Computed values

evGW0@r²SCAN run on InAlN2 (R3m), +3% biaxial strain in the (10-10) plane finished: calculated band gap = 1.6 eV [lab value: Al0.5In0.5N (alloy, wurtzite, P63mc): optical gap 2.56 eV (film, sputtered on sapphire, degenerate n-type 10^20-10^21 cm-3, Burstein-Moss shifted)]
DFT-LDA run on Sr2AsBr (C2/m) finished: calculated band gap = 1.1 eV
HSE06 hybrid DFT run on strontium beryllium phosphide Sr2BeP2 (Cmc2_1) (remark: doubtful) finished: calculated band gap = 0.3 eV
DD-PBE0 run on ordered Hf0.25Zr0.75O2 (P2/m) finished: calculated band gap = 5.7 eV
HSE06 hybrid DFT run on tin lead oxide Sn3Pb5O12 (P1), +1% (001) biaxial strain finished: calculated band gap = 1.6 eV
DFT (PBEsol) run on BeAg2TiS4 (I-42m) finished: calculated band gap = 0.9 eV
HISS+SOC run on silver copper thallium telluride AgCuTl2Te4 (I-4), in the AgCuIn2Te4 lattice (remark: doubtful: so small a gap may close between the k-points) finished: calculated band gap = 0.1 eV
HSE06 hybrid DFT run on barium zinc fluoride Ba2ZnF6 (P-3m1), -0.75% uniaxial deformation along [0001] finished: calculated band gap = 8.3 eV
DFT (PBEsol) run on ordered GaP0.25Sb0.75 (Cm), -2.4% (001) biaxial strain, out-of-plane dimension fixed finished: calculated band gap = 0.0 eV
r²SCAN+rVV10 run on intermetallic MnCo2Sn4 (R-3m) finished: calculated band gap = 0.0 eV
HSE06 hybrid DFT run on Na3AsSe4 (I-42m), in the Na3SbSe4 lattice finished: calculated band gap = 2.3 eV
HSE06 hybrid DFT run on TaTiSi2P2 (P4mm) finished: calculated band gap = 0.0 eV